{"formula": "MgZnS2(010) surface", "sg": "Pna2_1", "case": "MgZnS2 termination above MgZnS2, pattern: 2 of 2 that end so, from the bulk band edges", "xc": "r²SCAN", "ionization potential [eV]": 6.54}
{"formula": "LuTaO4", "sg": "I41/a", "case": "interstitial O", "xc": "r²SCAN with HSE06 band edges", "remark": "further charges may be stable", "ZPL energy for electron capture by the 0 charge state [eV]": 3.56, "relaxation energy for electron capture in charge state 0 [eV]": 3.07}
{"formula": "wurtzite-derived Mg2PN3", "case": "Cu-for-Mg substitution (CuMg), in the growth that favours it most", "xc": "r²SCAN with HSE06 band edges", "formation energy E_f of the defect with charge +1 for a Fermi level at the top of the valence band [eV]": 1.71, "formation energy E_f of the defect with charge 0 for a Fermi level at the top of the valence band [eV]": 2.14, "formation energy E_f of the defect with charge -1 for a Fermi level at the top of the valence band [eV]": 3.93}
{"formula": "Sr2MgMoO6", "sg": "I4/m", "xc": "r²SCAN with HSE06 band edges", "remark": "only lower bounds", "p-type doping limit above the VBM [eV]": 1.77, "n-type pinning energy below the conduction band minimum [eV]": -0.82}
{"formula": "cubic trihafnium tetranitride", "sg": "I-43d", "case": "Nb-for-Hf substitution (NbHf)", "xc": "r²SCAN with HSE06 band edges", "number of unpaired spins in charge state +1": 0.00, "number of unpaired spins in charge state 0": 1}
{"formula": "MgZnO2", "sg": "R-3m", "case": "interstitial H, in the growth that favours it most", "xc": "r²SCAN with HSE06 band edges", "remark": "further charges may be stable", "formation energy ΔEf with the Fermi level at the center of the bandgap [eV]": 1.36}
{"formula": "Fr3Bi2Cl9", "sg": "P-3m1", "case": "neutral Fr vacancy (VFr), site 1a at 0 0 0, Fr-rich", "xc": "r²SCAN+rVV10", "defect formation energy without geometry optimisation [eV]": 5.59}
{"formula": "ZrNbO4(100) surface", "sg": "C2/m", "case": "O termination above Nb, O and O", "xc": "r²SCAN", "E_vac − EF [eV]": 3.77}